First-principles data

| Formula | Case | Functional | Remark | Mean zirconium–ligand distance [Å] | Length of the shortest bond to any zirconium atom [Å] | Effective coordination number (ECoN) of Zr | Maximum displacement of zirconium atoms from their ideal sites [Å] | Maximum displacement of oxygen atoms from their ideal sites [Å] |
|---|---|---|---|---|---|---|---|---|
| perovskite BaZrO3 with 1 Bi for Ba and 1 K for Ba in 8 formula units | lowest arrangement found, stress-free, space group Pm | r²SCAN+rVV10 | not checked against measurements | 2.098 | 2.016 | 5.9 | 0.14 | 0.37 |